Simulation summary

TaFeAl (space group Amm2)
functional: DFT (r2SCAN)
smallest iron–iron separation d_min: 2.37 Å
smallest aluminum–aluminum separation d_min: 2.41 Å
nearest-neighbour Fe–Al distance: 2.42 Å
nearest-neighbour Ta–Al distance: 2.83 Å
nearest-neighbour Ta–Fe distance: 2.85 Å

Ba₂InAlTe₅ (space group Cmc2₁)
functional: r²SCAN+rVV10
nearest-neighbour Al–Te distance: 2.58 Å
nearest-neighbour In–Te distance: 2.79 Å
nearest-neighbour Ba–Te distance: 3.44 Å

RbPbTmBr6 (space group P312)
functional: r²SCAN+rVV10
nearest-neighbour Tm–Br distance: 2.76 Å
nearest-neighbour Pb–Br distance: 3.01 Å
nearest-neighbour Rb–Br distance: 3.37 Å

LiPaTiS₄ (space group Imma)
functional: DFT (r2SCAN)
nearest-neighbour Li–S distance: 2.43 Å
nearest-neighbour Ti–S distance: 2.53 Å
nearest-neighbour Pa–S distance: 2.66 Å